r2SCAN meta-GGA run on Mg4Sb2O9 in P-3c1 finished: maximum zone-center phonon frequency without the nonanalytic correction = 737 cm-1, absolute Raman efficiency of the dominant line in the 120–400 cm⁻¹ window = 21.9 10⁻⁹ per cm and steradian, area of the dominant Raman band in the 120–400 cm⁻¹ window normalised to the whole-spectrum area = 5 %, total Raman dS/dΩ (non-LO modes, 120–400 cm⁻¹) = 59.1 10⁻⁹ per cm and steradian
r2SCAN with independent particles and HSE06's gap run on NaSbS2 in C2/m finished: spread in the absorption edge across light polarizations = 0.59 eV, ε∞ (IPA) = 17.92, maximum theoretical power conversion efficiency (PCE) of a solar absorber layer 500 nm thick = 20.8 %, absorption coefficient at 589 nm = 35.89 per μm
r2SCANh run on Zn5TeSe4 in I-4 (remark: without LO-TO splitting) finished: highest phonon wavenumber at q = 0 (without LO–TO splitting) = 220 cm-1
r2SCAN+U run on K5NaNi5(P2O7)4 in P1 finished: calculated Eg (direct) = 3.55 eV